DFT results

DFT-r2SCAN gives Cr2 K2 O13 Ta4 (space group C2/m, #12) a calculated gap between filled and empty bands at the mesh's k-points, which can be wider than the band gap (0 if under 0.1 eV) of 0.51 eV. DFT-r2SCAN gives O18 Pb2 V6 Zr1 (space group P1, #1) a calculated gap between filled and empty bands at the mesh's k-points, which can be wider than the band gap (0 if under 0.1 eV) of 0.64 eV. DFT-PBE gives Ca1 Co1 Sb1 (space group Pmc2_1, #26) a calculated gap between filled and empty bands at the mesh's k-points, which can be wider than the band gap (0 if under 0.1 eV) of 0.00 eV. PBE+U predicts that Ca3 F2 O5 V2 (space group I4/mmm, #139) has a calculated gap between filled and empty bands at the mesh's k-points, which can be wider than the band gap (0 if under 0.1 eV) of 1.01 eV. DFT-PBE predicts that NaFe4Sb12 skutterudite has a calculated gap between filled and empty bands at the mesh's k-points, which can be wider than the band gap (0 if under 0.1 eV) of 0.00 eV. PBE+U gives Gd6Rh12PdHg4 (space group Im-3m) a calculated gap between filled and empty bands at the mesh's k-points, which can be wider than the band gap (0 if under 0.1 eV) of 0.00 eV. PBE+U gives Fe4 O7 Rb1 Sb1 (space group P6_3mc, #186) a calculated gap between filled and empty bands at the mesh's k-points, which can be wider than the band gap (0 if under 0.1 eV) of 0.21 eV. PBE+U predicts that Ag8VO6 (space group P63cm) has a calculated gap between filled and empty bands at the mesh's k-points, which can be wider than the band gap (0 if under 0.1 eV) of 0.00 eV. PBE+U gives Cr1 O4 Pb1 V1 (space group Pnma, #62) a calculated gap between filled and empty bands at the mesh's k-points, which can be wider than the band gap (0 if under 0.1 eV) of 1.54 eV. DFT-PBE predicts that B1 Co3 Zr5 (space group P6_3/mcm, #193) has a calculated gap between filled and empty bands at the mesh's k-points, which can be wider than the band gap (0 if under 0.1 eV) of 0.00 eV. DFT-PBE gives Co4 Dy1 P2 (space group P4_2/mnm, #136) (remark: 4f levels left out) a calculated gap between filled and empty bands at the mesh's k-points, which can be wider than the band gap (0 if under 0.1 eV) of 0.00 eV. PBE+U predicts that Cs2 F5 Ni1 (space group C2/m, #12) has a calculated gap between filled and empty bands at the mesh's k-points, which can be wider than the band gap (0 if under 0.1 eV) of 2.31 eV. DFT-r2SCAN gives Cd1 F6 Fe1 Na1 (space group P321, #150) a calculated gap between filled and empty bands at the mesh's k-points, which can be wider than the band gap (0 if under 0.1 eV) of 2.64 eV. DFT-r2SCAN gives Al2 Co2 Fe2 O9 (space group Pbam, #55) a calculated gap between filled and empty bands at the mesh's k-points, which can be wider than the band gap (0 if under 0.1 eV) of 0.79 eV. DFT-r2SCAN gives Cu2 O7 Pt1 V2 (space group Imma, #74) a calculated gap between filled and empty bands at the mesh's k-points, which can be wider than the band gap (0 if under 0.1 eV) of 0.24 eV. DFT-r2SCAN predicts that Hg3 Ni1 O4 (space group P6_3mc, #186) has a calculated gap between filled and empty bands at the mesh's k-points, which can be wider than the band gap (0 if under 0.1 eV) of 0.26 eV.